DFT results

Crystal	System	Method	Remark	Result
amorphous In-Ga-Zn oxide (In:Ga:Zn = 1:3:2)	O atom (bonded to 2 Ga and 1 Zn; 2.86 Å from the defect) at interstitial H (charge +1; as a hydroxyl; nearest metals Ga at 2.5 Å, In at 2.6 Å, Zn at 2.7 Å, Ga at 2.9 Å and Ga at 3.3 Å)	HSE06 on r2SCAN geometries	such values missed their lab check; a learned potential made the glass	¹⁷O quadrupole coupling C_Q (eQV_zz/h) 6.15 MHz
amorphous GaZnO_x (Ga/Zn = 1/1)	O atom (bonded to 2 Ga and 2 Zn at 1.90 to 2.11 Å), undefected host, quenched structure no. 2	r2SCAN meta-GGA	such values missed their lab check; a learned potential made the glass	¹⁷O quadrupole coupling C_Q (eQV_zz/h) 1.80 MHz; quadrupolar asymmetry parameter ηQ 0.61